Simulation summary

Compound	Space group	Case	Method	Remark	Result
Ru2Al3	I4/mmm	F trapped at a vacancy of Ru, F next to 5 Al	r²SCAN+rVV10 on rescaled r²SCAN geometries	not checked against measurements	binding energy of interstitial fluorine to the vacancy excluding ZPE (positive for attraction) 3.18 eV; F–vacancy binding energy (relative to interstitial F, positive for attraction, with r2SCAN ZPE correction) 3.19 eV
MoP	P-6m2	free-standing 3.02 nm thick (0001) film, 19 atomic layers, both faces P-terminated, 300 K, current along [1-100]	PBEsol on rescaled r²SCAN geometries	not checked against measurements	G_ball/W (ΔE_F = -0.2 eV) 20.5 G₀/nm; G_ball/W (ΔE_F = -0.1 eV) 20.8 G₀/nm; G_ball/W (ΔE_F = +0.1 eV) 23.3 G₀/nm; G_ball/W (ΔE_F = +0.2 eV) 22.4 G₀/nm
bare W(110)	-	reaction AlEt3 → C6H14Al* + H* (by C-H scission; AlEt3 = triethylaluminium), 1.13 nm² cell, gas at 10 Pa	transition-state theory on optB88-vdW//r²SCAN+rVV10	r2SCAN+rVV10 missed its lab check on sticking probabilities; a lower path may exist; a lower, reacted state exists; with estimated vibrations	activation energy for reaction out of the adsorbed state from the Arrhenius equation at 250 °C 0.35 eV; log10 of the surface reaction rate constant relative to the adsorbed state, k in s⁻¹, T = 250 °C 9.4; log10 k_r (reverse reaction, k_r in s⁻¹) at 250 °C 3.7; log10 of the reactive sticking probability at 250 °C 0.0
solid Cd(C8H20N2)(hfac)2 (C8H20N2 has SMILES CCN(C)CCN(C)CC)	-	molecular crystal, sp. gr. P21/c, Z_prim = 4, one ordered configuration of the disordered crystal	rev-vdW-DF2	this method missed its lab check on differences between like compounds; this functional's sublimation energies depend on the pseudopotentials	electronic sublimation energy (no vibrational corrections) 139.1 kJ/mol; molar enthalpy of sublimation at T = 298 K, taken as the electronic sublimation energy minus 2RT 134.2 kJ/mol; negative of the intermolecular lattice energy 148.6 kJ/mol; intramolecular energy change on going from the crystal conformation to the relaxed gas-phase conformation -9.4 kJ/mol
gas-phase dissociation SnMeI3⁻ → SnI3⁻ + CH3	-	-	ωB97M-V//ωB97X-D3(BJ)	not checked against measurements	0 K dissociation energy 0.91 eV
carborundum	P63mc, hexagonal	arsenic occupying the silicon site at a triple Shockley fault with (5,3) stacking on the (0001) plane, 4H, Zhdanov indices toward the Si-face, defect charge +1, vs. its bulk cubic site on the low-energy side of the polar SF	r²SCAN (VASP)	not checked against measurements; uncertain by about 0.01 eV from the potential step across the fault	E_site (cubic stacking, 0.9 Å from the fault midplane toward the anion face) 0.153 eV; site energy at 1.6 Å from the fault center toward the cation face (hexagonal stacking) 0.193 eV; E_site (cubic stacking, 3.5 Å from the fault midplane toward the anion face) 0.085 eV; segregation energy in a cubic-stacked layer 4.1 Å from the fault centre towards the cation face 0.187 eV; site energy at 14.2 Å from the fault center toward the cation face (hexagonal stacking) 0.251 eV
cleavage of the Ge–Te bond by HBr in water for the GeH2(OH)-TeGeH3 cluster model of GeTe	-	direct mechanism with no adduct intermediate, 3 additional explicit waters, preformed etchant complex at 1 mol/L	LC-ωPBE-D3(BJ)/SMD//B3LYP-D4	this method missed its lab check; the vibrations don't confirm a saddle	Gibbs energy at 25 °C of the activated complex (forming Ge···Br, breaking Ge···Te) minus that of the isolated reactants 62.2 kJ/mol
amorphous phase of In-Ga-Zn-O with 1:2:1 cation stoichiometry	-	In atom (bonded to 6 O; 4.00 Å from the defect) at an O vacancy holding one H (charge -1; as H on metal; the missing O was bonded to 1 In and 2 Ga; nearest metals In at 1.6 Å, Ga at 1.7 Å, Ga at 2.0 Å, Zn at 3.4 Å and In at 3.8 Å)	LAK on r²SCAN geometries	such values missed their lab check, which had only other elements; a learned potential made the glass; metals trap two of the electrons, and in HSE06 such forms are almost never as stable as charge +1; the sign means little, as η is near 1	QCC C_Q for In-115 99 MHz